Q: What does r²SCAN give for AlAuSc in P-62c?
A: The N(E) within ~0.4 eV of E_F is 0.409 states/eV per atom.

Task: estimate the DFT-LDA result for AgPt7 in Fm-3m.
Answer: N(E) within ~0.4 eV of E_F 1.201 states/eV per atom

Task: estimate the r²SCAN result for V_Mo^{0} (next to 8 W) in Mo4TaW3 in Pmmm (32-atom host supercell).
Answer: N(E) within ~0.4 eV of E_F 0.485 states/eV per atom

Task: estimate the HSE result for V_Nb^{0} in Mo5NbW2 in I4/mmm (32-atom host supercell).
Answer: N(E) within ~0.4 eV of E_F 0.476 states/eV per atom

Q: What does r²SCAN give for V_Mg^{0} in CMgRuSc2 in P4/mmm (30-atom host supercell)?
A: The N(E) within ~0.4 eV of E_F is 0.390 states/eV per atom.

Q: What does r²SCAN give for Mn_Ti (site 1 of 2) in N7NbTi4Zr2 in Immm (with 12.5% manganese)?
A: The N(E) within ~0.4 eV of E_F is 0.369 states/eV per atom, the near-E_F spin polarization is -1.09 %, the total spin magnetic moment of the cell is 4.505 μ_B and the largest local spin magnetic moment μ_spin is 4.022 μ_B.

Q: What does GGA-PBEsol give for Mg_Ru^{0} (4-fold site) in As4MgRu6 in P-6m2 (33-atom host supercell)?
A: The N(E) within ~0.4 eV of E_F is 0.594 states/eV per atom.

Q: What does HSE03 give for Nb substituting for W in Ra2ScWO6 in Fm-3m (1 in 4)?
A: The N(E) within ~0.4 eV of E_F is 0.239 states/eV per atom.

Q: What does r²SCAN give for P_B in BMn2 in I4/mcm (substituted fraction x = 1/8)?
A: The N(E) within ~0.4 eV of E_F is 0.994 states/eV per atom.

Task: estimate the r²SCAN result for Ge2NbTa2Zr in P4mm.
Answer: N(E) within ~0.4 eV of E_F 0.408 states/eV per atom

Task: estimate the v2-sregTM result for NZr in P-62m.
Answer: N(E) within ~0.4 eV of E_F 0.581 states/eV per atom

Q: What does DFT-LDA give for Ca3LaZn8 in P3?
A: The N(E) within ~0.4 eV of E_F is 0.518 states/eV per atom.

Q: What does r²SCAN give for V_Rh^{0} (site 4 of 4) in CuRh9Ti2 in P4/mmm (48-atom host supercell)?
A: The N(E) within ~0.4 eV of E_F is 0.881 states/eV per atom.

Q: What does r²SCAN give for Mg_Ti (site 1 of 2) in C5MoSi2Ti2 in P3m1 (substituted fraction x = 1/8)?
A: The N(E) within ~0.4 eV of E_F is 0.250 states/eV per atom.

Task: estimate the r²SCAN-L result for Pd_Ru^{0} in Nb2Pd5Ru in Pbam (32-atom host supercell).
Answer: N(E) within ~0.4 eV of E_F 0.867 states/eV per atom

Task: estimate the DFT-LDA result for CrHf6PbSn in P-6.
Answer: N(E) within ~0.4 eV of E_F 0.891 states/eV per atom

Q: What does r²SCAN give for CuSbTe in P2_13?
A: The N(E) within ~0.4 eV of E_F is 0.499 states/eV per atom.

Task: estimate the HSE03 result for BMo in C2/c.
Answer: N(E) within ~0.4 eV of E_F 0.356 states/eV per atom

Task: estimate the r²SCAN result for Cl substituting for S in Sc6Te3SeS2 in C2/m (16.7% Cl).
Answer: N(E) within ~0.4 eV of E_F 0.414 states/eV per atom

Q: What does r²SCAN+rVV10 give for MnRh6Pt in Pmmm?
A: The N(E) within ~0.4 eV of E_F is 1.277 states/eV per atom and the largest local spin magnetic moment μ_spin is 3.795 μ_B.

Q: What does GGA-PBEsol give for Mo_Ta in Nb2TaW5 in I4/mmm (substituted fraction x = 1/4)?
A: The N(E) within ~0.4 eV of E_F is 0.471 states/eV per atom.

Task: estimate the GGA-PBEsol result for Al3Ba2In5 in C222.
Answer: N(E) within ~0.4 eV of E_F 0.292 states/eV per atom

Task: estimate the rev-vdW-DF2 result for a neutral N interstitial in La3Sc2Ge3 in P63/mcm (32-atom cell).
Answer: N(E) within ~0.4 eV of E_F 0.920 states/eV per atom

Q: What does GGA-PBEsol give for Mn substituting for Cu in Ag5Cu in P-3m1 (1 in 4)?
A: The N(E) within ~0.4 eV of E_F is 0.320 states/eV per atom, the near-E_F spin polarization is -20.98 %, the total spin magnetic moment of the cell is 4.407 μ_B and the largest local spin magnetic moment μ_spin is 4.098 μ_B.